DFT results

LAK on r2SCAN geometries gives a Zn atom (bonded to 5 O; 3.07 Å from the defect) at interstitial H (charge +1; as a hydroxyl; nearest metals Zn at 2.3 Å, In at 2.5 Å, Zn at 2.6 Å, Ga at 2.6 Å and Zn at 2.8 Å) in amorphous InGaZnO4 (remark: such values missed their lab check; a learned potential made the glass; the sign means little, as η is near 1) a ⁶⁷Zn quadrupole coupling constant (C_Q) of -17.5 MHz.